First-principles data

Zn2Ge3Te5 (R3m, rhombohedral)
functional: an independent-particle absorption spectrum (r2SCAN, shifted to HSE06's gap)
calculated offset of the absorption edge above Eg: 0.13 eV
birefringence (λ = 589 nm): 0.724
real part of the complex refractive index at 589 nm: 5.69

InTaO3 (R3m)
functional: r2SCANh, of the electrons alone, at long wavelengths
birefringence Δn: 0.101
optical index n: 2.578

RbK2Bi3S6 (P-3m1)
functional: r2SCAN+rVV10
ν of the most intense IR absorption: 140 cm-1
integrated intensity of the strongest infrared band: 3509 km/mol per formula unit
volume-normalized sum of all IR mode intensities: 19.79 km/mol per Å³
relative contribution of the strongest band to the total infrared intensity: 54 %
highest Γ-point phonon frequency without LO–TO splitting: 273 cm-1

Na2BaNb4O8 (P63/mmc, hexagonal)
functional: HSE06
calculated Eg^dir: 1.94 eV
bandgap calculated with spin–orbit coupling (SOC): 1.59 eV

Tl2Ti2O7 (P212121, orthorhombic)
functional: r2SCAN
highest Γ-point phonon frequency without LO–TO splitting: 801 cm-1

Ra3AlN3 (P63/m, hexagonal)
functional: r2SCAN
density ρ: 6.75 g/cm3
energy relative to competing phases: 64 meV atom⁻¹
cohesive energy of the solid: 3.88 eV/atom

α-Ga4GeO8 (C2/m, monoclinic)
functional: r2SCAN
bulk modulus: 176 GPa

Pb4Bi2Te (R-3m, rhombohedral), compare: mixture
functional: LDA against the same mixture relaxed again
formation energy with respect to competing phases (LDA): 62 meV atom⁻¹

CuO (C2/c), temperature: 300
functional: Boltzmann equation in r2SCAN+U
average phonon linewidth-to-frequency ratio at room temperature from the Boltzmann transport equation with r2SCAN+U: 0.76 %
coherence fraction κC/κL at room temperature (r2SCAN+U, BTE): 0.52 %

LuMgCrO4 (Imma, orthorhombic), temperature: 300
functional: r2SCAN
r2SCAN BTE 4ph share of heat-carrying phonon scattering at room temperature: 3.9 %
phonon mean free path at which the normalized cumulative κL reaches 0.5 (BTE with r2SCAN, T = 300 K): 216.1 nm

Be4AsTe3 (I-42m), spin-orbit: if heavy
functional: the Boltzmann equation for a metal (r2SCAN, scaled by Ziman's formula, with PBEsol's spin-orbit correction)
phonon-limited resistivity at 77 K from the Ziman formula (r2SCAN, including any spin-orbit correction): 4.50 uOhm cm

K7Na3Zn4Ge4S17 (P-43m, cubic)
functional: r2SCAN, harmonic
r2SCAN frequency of the lowest optical mode at Γ (negative values denote imaginary frequencies): -29 cm-1
ω_max(Γ) (r2SCAN, no LO-TO splitting): 454 cm-1
lowest r2SCAN vibrational frequency among modes that double the unit cell (negative for an imaginary mode): -58 cm-1
r²SCAN minimum phonon frequency (negative if imaginary, otherwise set to 0): -58 cm-1
ω_max (r2SCAN): 462 cm-1